DFT results

Q: What does LAK give for C5FeO5 (C2/c) (remark: doubtful)?
A: The hole effective mass mh* harmonically averaged over directions is 6.598 mₑ.

Q: What does GGA-PBEsol give for ordered ZnAlSi0.5Ge0.5O4F (C2)?
A: The hole effective mass mh* harmonically averaged over directions is 3.028 mₑ.

Task: estimate the MS2 result for SbGaO2Se (P4mm).
Answer: hole effective mass mh* harmonically averaged over directions 0.680 mₑ

Q: What does r2SCAN+rVV10+SOC give for ordered GeS0.25Se0.5Te0.25 (R3m) (remark: doubtful: the gap is so narrow that the bands may be inverted)?
A: The hole effective mass mh* harmonically averaged over directions is 0.306 mₑ.

Task: estimate the EV93 result for C22H8S6 (P-1).
Answer: hole effective mass mh* harmonically averaged over directions 5.314 mₑ

Q: What does r²SCAN give for ordered Ga0.4Al0.6P (R3m) ([11-20] axis strained uniaxially by +1.2%)?
A: The hole effective mass mh* harmonically averaged over directions is 0.298 mₑ, the E_strain is 1.239 meV/atom and the stress along the uniaxial loading direction (positive for tension) is 1.644 GPa.

Task: estimate the GGA-PBEsol result for LiNb13O33 (C2/m) (+1.5% shear, axes [100] and [010]) (remark: doubtful: the cells may differ in a second way, such as a distortion that only some of them made, so their differences needn't come from the stated change).
Answer: hole effective mass mh* harmonically averaged over directions 7.838 mₑ and E_strain 0.129 meV/atom

Task: estimate the GGA-PBEsol result for BeZnSe2 (Cm) (-0.8% uniaxial strain along [010]).
Answer: hole effective mass mh* harmonically averaged over directions 0.336 mₑ, E_strain 0.432 meV/atom and stress along the uniaxial loading direction (positive for tension) -0.818 GPa

Q: What does HSE give for NaNbO3 (Pm-3m) (remark: doubtful)?
A: The hole effective mass mh* harmonically averaged over directions is 1.490 mₑ.

Task: estimate the r²SCAN result for Sr3Al3Si2VO14 (P321) (remark: doubtful).
Answer: hole effective mass mh* harmonically averaged over directions 2.675 mₑ

Task: estimate the optB88-vdW result for K2MgCl2I2 (I4/mmm).
Answer: hole effective mass mh* harmonically averaged over directions 1.049 mₑ

Task: estimate the r2SCAN+rVV10 result for wurtzite BeO (P63mc) (-2.4% uniaxial strain along [1-100]).
Answer: hole effective mass mh* harmonically averaged over directions 1.105 mₑ, E_strain 5.457 meV/atom and stress along the uniaxial loading direction (positive for tension) -10.20 GPa

Q: What does GGA-PBEsol give for CaZn2O3 (P3m1) (at p = 3 GPa) (remark: doubtful)?
A: The hole effective mass mh* harmonically averaged over directions is 1.170 mₑ.

Task: estimate the r²SCAN result for HfTi3O8 (Cm) (+2% biaxial strain in the (001) plane, other dimensions held).
Answer: hole effective mass mh* harmonically averaged over directions 3.139 mₑ, E_strain 11.60 meV/atom and average in-plane stress (σxx + σyy)/2 (tensile > 0) 7.764 GPa

Q: What does r²SCAN give for InGa4P5 (Cm)?
A: The hole effective mass mh* harmonically averaged over directions is 0.250 mₑ.

Q: What does rev-vdW-DF2 give for CuCN (R3m)?
A: The hole effective mass mh* harmonically averaged over directions is 2.428 mₑ, the second-order elastic constant C11 is 12.20 GPa, the second-order elastic constant C12 is 4.19 GPa, the second-order elastic constant C13 is 8.86 GPa and the second-order elastic constant C33 is 573.3 GPa.

Task: estimate the GGA-PBEsol result for Ca3GeO5 (P-43m).
Answer: hole effective mass mh* harmonically averaged over directions 2.020 mₑ

Q: What does mTASK give for ordered Mg0.25Hg0.5Zn0.25Te (P3m1)?
A: The hole effective mass mh* harmonically averaged over directions is 0.211 mₑ.

Q: What does GGA-PBEsol give for Mg4CdSnS6 (P2/m) (lattice fixed to that of Mg4CdZnS6)?
A: The hole effective mass mh* harmonically averaged over directions is 0.484 mₑ.

Task: estimate the optB88-vdW result for SiCl3 (R-3) ((0001) in-plane biaxial strain of -2.4%, no out-of-plane cell relaxation).
Answer: hole effective mass mh* harmonically averaged over directions 2.027 mₑ, E_strain 4.265 meV/atom and average in-plane stress (σxx + σyy)/2 (tensile > 0) -1.148 GPa

Task: estimate the HSE result for GdY3Al4O12 (Pm) (lattice fixed to that of GdY3Sc4O12).
Answer: hole effective mass mh* harmonically averaged over directions 1.077 mₑ and maximum site-projected spin moment 6.957 Bohr magnetons

Q: What does r²SCAN give for Au2HgGeS4 (Pmn21) (remark: doubtful)?
A: The hole effective mass mh* harmonically averaged over directions is 0.803 mₑ.

Task: estimate the r²SCAN result for ordered Mg0.5Zn0.5O (Cm) ((001)-plane biaxial strain: -1.6%) (remark: doubtful).
Answer: hole effective mass mh* harmonically averaged over directions 1.113 mₑ

Task: estimate the GLLB-SC result for cubic BaZrO3 (Pm-3m) (remark: doubtful).
Answer: hole effective mass mh* harmonically averaged over directions 1.330 mₑ

Q: What does WC give for LiLuTe2 (R-3m)?
A: The hole effective mass mh* harmonically averaged over directions is 0.337 mₑ.

Q: What does SOGGA give for ordered Pb2ZnS1.5Te1.5 (P3m1) (at p = 3 GPa) (remark: doubtful)?
A: The hole effective mass mh* harmonically averaged over directions is 0.323 mₑ.

Task: estimate the r²SCAN result for stannite-type Cu2CdSiTe4 ((110)-plane biaxial strain: -2.4%).
Answer: hole effective mass mh* harmonically averaged over directions 0.225 mₑ, E_strain 10.43 meV/atom and average in-plane stress (σxx + σyy)/2 (tensile > 0) -2.471 GPa

Q: What does r²SCAN give for Mg3Cd3SSe5 (P3m1)?
A: The hole effective mass mh* harmonically averaged over directions is 0.454 mₑ.

Q: What does r²SCAN give for Hg2Be3Se5 (R3m)?
A: The hole effective mass mh* harmonically averaged over directions is 0.218 mₑ.

Q: What does GLLB-SC give for C3IN (P21/m) (at p = 3 GPa) (remark: doubtful)?
A: The hole effective mass mh* harmonically averaged over directions is 3.284 mₑ.

Task: estimate the r²SCAN result for In3Al3As4P2 (Cm) (at p = 1 GPa).
Answer: hole effective mass mh* harmonically averaged over directions 0.260 mₑ

Task: estimate the LDA result for Mg4Sn3GeAs8 (P1) (+1% uniaxial strain along [001]).
Answer: hole effective mass mh* harmonically averaged over directions 0.144 mₑ